With LAK on r2SCAN geometries, we obtain for a Ga atom (bonded to 4 O; 2.07 Å from the defect) at an O vacancy (charge +2; the missing O was bonded to 1 Ga and 3 Zn; nearest metals Zn at 2.1 Å, Zn at 2.1 Å, Ga at 2.1 Å, Zn at 2.3 Å and Ga at 3.1 Å) in am-InGaZnO4 (remark: such values missed their lab check; a learned potential made the glass) a quadrupole coupling C_Q of ⁷¹Ga of 13.1 MHz.

With rev-vdW-DF2, we obtain for the reaction Ir(CH2CHCHCH2)Cp(g) + 1/2 H2(g) → Ir(s) + CpH(g) + CH2CHCHCH2(g) (remark: this method missed its lab check, putting depositions too far uphill) an electronic reaction energy of -0.63 eV, a reaction free energy with each gas at 1 bar (200 °C) of -1.19 eV, a reaction free energy with each gas at 1 bar (300 °C) of -1.31 eV and a reaction free energy with each gas at 1 bar (400 °C) of -1.43 eV.

Calculations on an H atom (neighbours Ga at 1.63 Å (which has 3 O), In at 2.25 Å (4 O); nearest O at 2.75 and 2.75 Å) at an O vacancy holding one H (charge 0; as H on metal; the missing O was bonded to 2 In and 1 Ga; nearest metals In at 1.7 Å, In at 2.0 Å, Ga at 2.2 Å, Zn at 3.4 Å and Zn at 3.5 Å) in amorphous In-Ga-Zn oxide (In:Ga:Zn = 1:3:2) with LAK on r2SCAN geometries (remark: a learned potential made the glass; this form is never the stable one in HSE06) yield a net s spin on the atom (in its PAW sphere) of 0.036 electrons.

Calculations on Ni substituting for one Si atom at a depth of 4.5 Å in Si-terminated CoSi2(111) with rev-vdW-DF2 (remark: this method missed its lab check on pure metals; the thin clean slab is slightly more stable with its upper planes slid) yield a substitution energy (Ni taken from ferromagnetic solid Ni, Si returned to solid Si) of 0.64 eV and a segregation energy (from the like site 6.1 Å deep, negative if this site is favored) of -0.01 eV.

Calculations on the aqueous cleavage of the Sn-O bond of Sn(OH)3-OSn(OH)2CH3 (a cluster model of a tin-oxo resist) by HF with H3O⁺ (3 further explicit waters, etchant at 1 mol/L, its parts already together, a path on which the metal first binds the new group) with r2SCAN-D4/SMD//B3LYP-D4 (remark: this method missed its lab check; the change with temperature is unreliable; the metal has fewer neighbors than in many solids, so may react far more easily than its film; the metal may hold too few waters; ωB97M-V's barriers on metals are below measured ones; forms with a further bridge, which can be much lower, were left out) yield a log10 of the Eyring rate per bond in s⁻¹ (80 °C, 1 mol/L of preassociated etchant) of 5.9.

With r2SCAN+rVV10, we obtain for a loss peak (mostly the Si-H stretch of SiH bonded to three Si) in the infrared difference spectrum (after less before, reacting groups only, field normal to the surface, 20 cm-1 line width) of the step Si-H* + MoO2Cl2 → Si-MoO2Cl* + HCl on Si(110) with 100% of its topmost atoms present as Si–H (one H each) (lateral cell size 1.3 nm²) (remark: the product may have lower forms) a harmonic wavenumber of 2150 cm-1.

With scalar-relativistic r2SCAN, we obtain for an isolated pair of neutral K and Se atoms (lowest electronic state found, classical scattering by the repulsive part of the potential, K striking Se at rest, by laboratory energy) (remark: not checked against measurements) a nuclear stopping cross section (at 150 eV) of 266 eV Å², a nuclear stopping cross section (at 449 eV) of 468 eV Å², a nuclear stopping cross section (at 1495 eV) of 753 eV Å² and a nuclear stopping cross section (at 4485 eV) of 1100 eV Å².

With r2SCAN+rVV10, we obtain for the reaction Hf(NMe2)4 → C8H23HfN4* + H* (by C-H scission; Hf(NMe2)4 = tetrakis(dimethylamido)hafnium) at a full inhibitor layer of methanesulfonic acid (bound by MeSO3H → CH3SO3* + ½ H2; 5.7 per nm²), less one molecule per cell, on bare Ru(0001) surface (lateral cell area: 1.57 nm²) (remark: not checked against measurements; the inhibitors move aside, over an unknown barrier) a transition-state energy (relative to the separated reactants) of -0.60 eV, an activation barrier (from the adsorbed state) of 0.77 eV and a shift of the transition-state energy by the inhibitor (inhibited less uninhibited surface, each at its best site) of 2.97 eV.

With PBEsol ΔSCF on r2SCAN+rVV10 geometries, we obtain for a surface W atom (bonded to 10 W, and to O of the adsorbate; 0.1 Å above the adsorbate-free surface's top heavy atom) beside reacted CoCp(CO)2 (split into C6H5CoO (on W) and CO (on W)) on pristine W(110) (adsorbed at a surface density of 0.88 × 10¹⁴ per cm²) (remark: its lab check passed, but had no case like this; other products may be lower) a core-level W 4f7/2 binding energy (from the Fermi level, calibrated to one measured line) of 31.41 eV and a core-level W 4f7/2 binding-energy shift (relative to the substrate's own line) of 0.02 eV.

With r2SCAN+rVV10, we obtain for HfO2 in the tetragonal P42/nmc structure with V replacing 3.12% of the cations and N replacing 1.56% of the anions (zero pressure, one Hf31VO63N SQS) (remark: the tetragonal cell is distorted, and is tetragonal only on average) a density of 10.315 g/cm³ and an effective polar phonon frequency of 256 cm-1.

With CCSD(T)//ωB97X-D3(BJ), we obtain for the gas-phase dissociative ionization e⁻ + AlHMe → AlMe⁺ + H + 2 e⁻ (remark: not checked against measurements) a thermochemical threshold energy at 0 K of 9.78 eV.

Calculations on an O atom (bonded to 4 Zn; to 3 Zn without the defect; 2.79 Å from the defect) at an O vacancy holding two H (charge 0; as two H on metals; the missing O was bonded to 2 Ga and 1 Zn; nearest metals Ga at 1.7 Å, Zn at 1.9 Å, Ga at 2.9 Å, Zn at 3.4 Å and Zn at 3.6 Å) in amorphous Ga-Zn-O with Ga:Zn = 1:5 with r2SCAN (remark: not checked against measurements; a learned potential made the glass; includes a lasting rearrangement of the glass; with the core hole its sign may differ) yield an initial-state O 1s binding-energy shift (relative to its element's mean in the defect-free film) of -0.72 eV and an initial-state O 1s binding-energy shift (relative to the same atom without the defect) of 0.00 eV.